DFT results

## ScFeAl2 in Cmcm, no spin
r2SCAN meta-GGA results
average DOS within approximately ±0.4 eV of the Fermi level: 0.857 states/eV per atom